[B3LYP-D4/C-PCM] saddle point for cleavage of the Mo-O bond of the MoO2(OH)-OMoO2OH model cluster of MoO3 by H2O, in aqueous solution, 2 further explicit waters, in pure water, hydrolysis; at this point: Mo-O breaks: interatomic distance r(Mo-O) for the bond to the departing group = 2.876 Å, magnitude of the imaginary vibrational frequency = 58 cm⁻¹
[ωB97X-D3(BJ)] the gas-phase protolysis MoCl4 + CH3CH2OH → Mo(CH3CH2O)Cl3 + HCl: interatomic distance R(Mo-O) of the newly created bond in the first product = 1.83 Å, MBO of the newly formed Mo–O bond in product 1 = 1.06, Hirshfeld charge of Mo in the first product = 0.66 e, distance between the newly bonded H and Cl atoms in the second product = 1.28 Å, BO_Mayer(H–Cl) of the new bond in product 2 = 0.99
[ωB97X-D3(BJ)] gas-phase protolysis MoO2(acac)2 + CH3OH → MoO2(CH3O)(acac) + Hacac, Hacac: acetylacetone (enol), acac: acetylacetonate: interatomic distance R(Mo-O) of the newly created bond in the first product = 1.87 Å, MBO of the newly formed Mo–O bond in product 1 = 0.98, Hirshfeld charge of Mo in the first product = 0.96 e, distance between the newly bonded H and O atoms in the second product = 1.01 Å, BO_Mayer(H–O) of the new bond in product 2 = 0.86
[ωB97X-D3(BJ)] gas-phase protolysis MoH2(EtCp)2 + HCOOH → MoH2(EtCp)(HCOO) + EtCpH, EtCpH: 1-ethylcyclopentadiene: interatomic distance R(Mo-O) of the newly created bond in the first product = 2.10 Å, MBO of the newly formed Mo–O bond in product 1 = 0.88, Hirshfeld charge of Mo in the first product = 0.46 e, distance between the newly bonded H and C atoms in the second product = 1.11 Å, BO_Mayer(H–C) of the new bond in product 2 = 0.92
[ωB97X-D3(BJ)] the transition state of the gas-phase ligand exchange MoO2(acac)2 + SiH2I2 → MoO2(acac)I + SiH2IOC(CH3)(CHC(CH3)(O)), singlet path; acac: acetylacetonate: breaking molybdenum–oxygen bond distance = 1.99 Å, order of the breaking molybdenum-oxygen bond from Mayer analysis = 0.57, breaking silicon–iodine bond distance = 2.77 Å, order of the breaking silicon-iodine bond from Mayer analysis = 0.66, forming Mo–I bond length = 3.94 Å, Mayer bond order of the incipient Mo···I bond = 0.11
[B3LYP-D4/C-PCM] first transition state for cleavage of the Mo–O bond in the MoO3 cluster model MoO2(OH)-OMoO2OH by HF2⁻ in aqueous solution, no further explicit waters, etchant at 1 mol/L, a path on which the metal first binds the new group; at this point: Mo-F forms: interatomic distance r(Mo-O) for the bond to the departing group = 1.883 Å, magnitude of the imaginary vibrational frequency = 60 cm⁻¹, forming Mo–F bond distance = 2.771 Å, forming bond–leaving group bond angle = 81 °